Simulation summary

## Pb$_{6}$Te$_{3}$SeS$_{2}$ [Pmmm]
DFT-HSE06 results
S–neighbour distance averaged over the 6 closest atoms: 3.088 Å

## Sc$_{6}$Se$_{2}$Te$_{3}$S [C2]
DFT-r2SCAN results
S–neighbour distance averaged over the 6 closest atoms: 2.485 Å
Te–neighbour distance averaged over the 6 closest atoms: 2.964 Å

## SnGe6SeS4Te2 [Imm2]
DFT-r2SCAN results
S–neighbour distance averaged over the 6 closest atoms: 2.906 Å

## ordered PbSe$_{0.25}$Te$_{0.5}$S$_{0.25}$ [Cmmm]
DFT-r2SCAN results
S–neighbour distance averaged over the 6 closest atoms: 3.121 Å

## Sc$_{4}$CNSeS [P2/m]
DFT-r2SCAN results
S–neighbour distance averaged over the 6 closest atoms: 2.660 Å

## In$_{5}$GeSe$_{2}$S$_{2}$ [C2/m]
DFT-r2SCAN results
S–neighbour distance averaged over the 6 closest atoms: 2.849 Å
Se–neighbour distance averaged over the 6 closest atoms: 2.902 Å

## Sr$_{6}$Te$_{3}$S$_{2}$Se [C2]
DFT-HSE06 results
S–neighbour distance averaged over the 6 closest atoms: 3.125 Å
Te–neighbour distance averaged over the 6 closest atoms: 3.283 Å

## ordered Pb$_{4}$Se$_{2.5}$S$_{0.5}$ [C2/m]
DFT-PBEsol results
S–neighbour distance averaged over the 6 closest atoms: 2.941 Å
Se–neighbour distance averaged over the 6 closest atoms: 3.019 Å